initially clean Al(110) surface with O at a coverage of 1.1 × 10¹⁴ cm⁻², recoil ejection of AlO from the surface, AlO kicked as a unit along the outward surface normal, shared ligands included, 6 Al-Al and 2 O-Al surface bonds, Al 0.43 Å below the topmost atom, 0.90 nm² supercell, T = 0 K, one 6.105 eV recoil trajectory, fragment taken as the kicked atoms with whatever ligands clung to them, less any lost / r2SCAN molecular dynamics / E$_⊥$ of the departing fragment at 9.97 fs: 5.28 eV / E$_⊥$ of the departing fragment at 20.9 fs: 3.95 eV / E$_⊥$ of the departing fragment at 34.32 fs: 2.72 eV / E$_⊥$ of the departing fragment at 50.14 fs: 2.41 eV / E$_⊥$ of the departing fragment at 64.28 fs: 2.65 eV / E$_⊥$ of the departing fragment at 80.74 fs: 1.37 eV
β-Si$_3$N$_4$(0001) bearing 6.0 NH$_2$/nm² and 6.0 NH/nm², then modified with 0.7 added HCl/nm², recoil ejection of Si(NH3) from the surface, centre-of-mass kick of 33.18 eV on Si(NH$_3$) along the outward normal, anchored by 3 Si-N bonds, Si 2.70 Å under the highest atom, 1.50 nm² cell, 0 K, one trajectory, fragment defined as the kicked atoms plus attached ligands, excluding any that came off / r2SCAN molecular dynamics / E$_⊥$ of the departing fragment at 38.03 fs: 12.68 eV / E$_⊥$ of the departing fragment at 45.33 fs: 11.04 eV / E$_⊥$ of the departing fragment at 69.95 fs: 2.19 eV / E$_⊥$ of the departing fragment at 84.3 fs: 1.98 eV / E$_⊥$ of the departing fragment at 97.09 fs: 1.86 eV
rearranged form of bare monoclinic HfO2(001), then modified (O replaced by 2 Cl: 0.9 per nm²), recoil ejection of HfCl from the surface, kick along the outward normal to the group HfCl as a whole, which has 4 Hf-O bonds to the surface and whose Hf lies 1.77 Å below the highest atom, 1.06 nm² cell at 0 K, one trajectory after a recoil of 20.65 eV, the departing fragment being the kicked atoms with any ligands that hung on them, less any that have broken away / r2SCAN molecular dynamics (remark: may be off, as the trajectory didn't conserve energy well) / E$_⊥$ of the departing fragment at 117.64 fs: 4.46 eV / E$_⊥$ of the departing fragment at 144.55 fs: 3.07 eV / E$_⊥$ of the departing fragment at 177.55 fs: 1.80 eV / E$_⊥$ of the departing fragment at 222.55 fs: 1.45 eV / E$_⊥$ of the departing fragment at 273.54 fs: 0.77 eV
OH-terminated a-InGaZnO$_4$, reconstructed, with 3.4 F/nm² substituted for OH, recoil ejection of InF from the surface, 8.959 eV recoil of InF as a whole along the outward surface normal, 4 In-O and 1 In-F bonds to the surface, In 1.99 Å below the highest atom, 1.16 nm² cell, 0 K, single trajectory, departing fragment = kicked atoms plus any ligands still attached, minus any atoms that broke away / r2SCAN molecular dynamics (remark: may be off, as the trajectory didn't conserve energy well; a learned potential made the glass) / E$_⊥$ of the departing fragment at 14.8 fs: 7.88 eV / E$_⊥$ of the departing fragment at 31.3 fs: 6.11 eV / E$_⊥$ of the departing fragment at 47.8 fs: 4.70 eV / E$_⊥$ of the departing fragment at 70.3 fs: 3.05 eV / E$_⊥$ of the departing fragment at 95.8 fs: 1.90 eV / E$_⊥$ of the departing fragment at 133.3 fs: 0.74 eV